Calculated properties

Formula  Case  Method  Remark  Pseudocubic short-axis length [angstrom]  Intermediate pseudo-cubic cell parameter [angstrom]  Longest pseudocubic lattice constant [angstrom]
HfO$_2$ in the antipolar Pbca structure, dual-substituted on the cation sublattice with 6.25% Ca and 12.5% Nb  σ = 0, single SQS configuration, Hf$_{26}$Nb$_4$Ca$_2$O$_{64}$  r2SCAN+rVV10  not checked against measurements  4.989  5.055  5.222
Mg-substituted polar orthorhombic ZrO$_2$ with Mg on 6.25% of cation sites and 3.12% of the O sites vacant to compensate it  on a (001) polar-phase template at -2% epitaxial strain, in its own energetically favored orientation, one Zr$_{30}$Mg$_2$O$_{62}$ quasirandom configuration  DFT-r2SCAN  not checked against measurements  4.976  5.152  5.290
antipolar orthorhombic (Pbca) Hf0.25Zr0.75O2 with Ge on 3.12% of the cation sites  stress-free, one quasi-random Zr24Hf7GeO64 cell  r2SCAN+rVV10  not checked against measurements  5.018  5.067  5.237
La-substituted polar orthorhombic ZrO$_2$ with La on 6.25% of cation sites and 1.56% of the O sites vacant to compensate it  on a (001) polar-phase template at 0% epitaxial strain, in its own energetically favored orientation, one Zr$_{30}$La$_2$O$_{63}$ quasirandom configuration  DFT-r2SCAN  not checked against measurements  5.099  5.144  5.317
Ba:HfO$_2$ in the non-polar Pbcn phase, with Ba on 6.25% of cation sites and compensating V_O on 3.12% of O sites  on a (111) polar-phase template at +2% epitaxial strain, in its own energetically favored orientation, one Hf$_{30}$Ba$_2$O$_{62}$ quasirandom configuration  r2SCAN+rVV10  not checked against measurements  5.055  5.233  5.455
monoclinic (P21/c) HfO2 with N on 3.12% of the anion sites and H on 3.12% of the anion sites  stress-free, Hf32O60N2H2 cell  DFT-r2SCAN  not checked against measurements  5.123  5.173  5.300
HfO$_2$ in the antipolar Pbca structure, dual-substituted on the cation sublattice with 6.25% Ba and 12.5% Ta  σ = 0, single SQS configuration, Hf$_{26}$Ta$_4$Ba$_2$O$_{64}$  DFT-r2SCAN  not checked against measurements  5.042  5.100  5.265
tetragonal (P42/nmc) HfO2 with La on 3.12% of the cation sites and P on 3.12% of the cation sites  stress-free, one quasi-random Hf30LaPO64 cell  r2SCAN+rVV10  not checked against measurements; the tetragonal cell is distorted, and is tetragonal only on average  5.069  5.075  5.194
Sc:Hf$_{0.5}$Zr$_{0.5}$O$_2$ in the antipolar Pbca phase, 12.5 cation% Sc, with compensating V_O on 3.12% of O sites  on a (111) polar-phase template at +2% epitaxial strain, in its own energetically favored orientation, one Hf$_{14}$Zr$_{14}$Sc$_4$O$_{62}$ quasirandom configuration  DFT-PBEsol  not checked against measurements  5.059  5.116  5.239
La:Hf$_{0.75}$Zr$_{0.25}$O$_2$ in the antipolar Pbca phase, 12.5 cation% La, with compensating V_O on 3.12% of O sites  σ = 0, single SQS configuration, Hf$_{21}$Zr$_7$La$_4$O$_{62}$  r2SCAN+rVV10  not checked against measurements  5.065  5.150  5.287
polar orthorhombic (Pca21) HfO2 with Lu on 6.25% of the cation sites and compensating vacancies on 1.56% of the O sites  clamped to the polar phase's (111) plane at +2% biaxial strain, in its own lowest orientation, one quasi-random Hf30Lu2O63 cell  DFT-r2SCAN  not checked against measurements  5.083  5.117  5.299
HfO$_2$ in the antipolar Pbca structure, dual-substituted on the cation sublattice with 3.12% Mg and 3.12% Mo  σ = 0, single SQS configuration, Hf$_{30}$MgMoO$_{64}$  DFT-r2SCAN  not checked against measurements  4.998  5.059  5.219
noncentrosymmetric orthorhombic Pca2₁ polymorph of ZrO$_2$  epitaxially strained to the (101) plane of the polar phase at +2% biaxial strain, in its own lowest-energy orientation  DFT-r2SCAN  not checked against measurements  5.103  5.173  5.299
Sr:HfO$_2$ in the antipolar Pbca phase, 6.25 cation% Sr, with compensating V_O on 3.12% of O sites  on a (111) polar-phase template at 0% epitaxial strain, in its own energetically favored orientation, one Hf$_{30}$Sr$_2$O$_{62}$ quasirandom configuration  DFT-r2SCAN  not checked against measurements  5.039  5.132  5.263
Gd:ZrO$_2$ in the antipolar Pbca phase, 12.5 cation% Gd, with compensating V_O on 3.12% of O sites  on a (001) polar-phase template at 0% epitaxial strain, in its own energetically favored orientation, one Zr$_{28}$Gd$_4$O$_{62}$ quasirandom configuration  DFT-r2SCAN  not checked against measurements  5.122  5.156  5.309
Ga:Hf$_{0.5}$Zr$_{0.5}$O$_2$ in the antipolar Pbca phase, 12.5 cation% Ga, with compensating V_O on 3.12% of O sites  on a (001) polar-phase template at -2% epitaxial strain, in its own energetically favored orientation, one Hf$_{14}$Zr$_{14}$Ga$_4$O$_{62}$ quasirandom configuration  DFT-PBEsol  not checked against measurements  4.913  5.139  5.193